compound; system; functional; remark; ¹⁷O quadrupolar coupling constant C_Q [MHz]
amorphous InGaZnO4 of low density (4.75 g/cm³); O atom (bonded to 1 In and 3 Zn at 1.98 to 2.14 Å), defect-free, quenched sample 8; r²SCAN with semicore states; "such values missed their lab check; a learned potential made the glass"; 3.27